Calculated properties

CrSCl [Pmmn], nanosheet, 2-layer-thick film by HSE06 → magnetic moment 1.0 Bohr magnetons per atom
Ni<sub>4</sub>Pd, slab model of the (110) surface, parent-cubic {100} orientation, thickness of about 9 Å, with replacement of the outermost palladium by iron by LDA → magnetic moment 0.8 Bohr magnetons per atom